First-principles data

Compound; Case; Method; Remark; Result
one Nb atom filling a single Ta vacancy 3.3 Å beneath the Si-terminated (10-12) facet of TaSi2; -; BEEF-vdW on rescaled rev-vdW-DF2 geometries; the same calculation in rev-vdW-DF2 missed its lab check on pure metals; "E_sub (Nb replacing Ta, solid Nb and Ta as references) -0.21 eV; segregation energy E_seg with respect to the same type of site at a depth of 4.2 Å (negative if this site is favoured) 0.01 eV"
La-doped HfO2/SiO2/Si(001); "Si dangling bond (backed by two Si and one O) with B in place of the Si (charge 0; 1.0 Å into the Si from the Si/SiO2 interface at the channel's lower face; nearest its centre are B at 0.0 Å, O at 1.4 Å and Si at 2.1 Å) in a stack"; PBEsol on HSE06 geometries; "atoms' shifts narrowly missed their lab check; one small model of the interface"; "initial-state contribution to the defect-induced Si 2p binding-energy shift ΔE_B of an individual atom 3.7 Å from the defect center (algebraically higher of 2 distinct shifts at that distance) 0.05 eV; initial-state ΔBE(Si 2p) due to the defect (avg. of 2 atoms, 3.8 Å from defect center) -0.06 eV; defect-induced initial-state Si 2p core-level shift for one atom 3.9 Å from the defect center 0.09 eV; initial-state ΔBE(Si 2p) due to the defect (avg. of 2 atoms, 4.0 Å from defect center) 0.04 eV; defect-induced initial-state O 1s core-level shift for one atom 4.0 Å from the defect center 0.13 eV; defect-induced initial-state O 1s core-level shift for one atom 4.1 Å from the defect center -0.03 eV"